Calculated properties

PBE0-D3(BJ) gives the gas-phase reaction P(NEt2)3 + H2O → P(NEt2)2(OH) + HNEt2 (remark: not checked against measurements) a reaction enthalpy at 298 K of -22.0 kJ/mol and a reaction entropy at 298 K and 1 bar of 48 J/(mol K). r²SCAN + spin-orbit coupling gives La3Ru8B6 [Fmmm] (r2SCAN structure, axes a < b < c) a ballistic conductance per area (across the (111) plane) of 0.524 ×10¹⁵ S/m². r²SCAN gives the (112) APB in SiC [F-43m] (after sliding sideways from the ideal structure, mean of two inequivalent boundaries) (remark: not checked against measurements; the two boundaries charge each other, so it depends on their spacing) a fault energy of 2773 mJ/m². r²SCAN predicts that interstitial H near the a-HfO2/a-Al2O3 interface (0.8 Å into the amorphous Al2O3 from interface 2, bonded to 1 O at charge +1, bonded to 2 Hf at charge -1) (remark: one site in one model; not converged with the cell's size; its depth differs with its charge; the same calculation in HSE06 missed its lab check) has a transition level above valence band of amorphous HfO2 (+1/-1) of 2.56 eV.